Simulation summary

O3-type potassium chromite / HSE / birefringence at 193 nm on HSE06's bands: 0.397 / refractive index at 193 nm on HSE06's bands: 2.50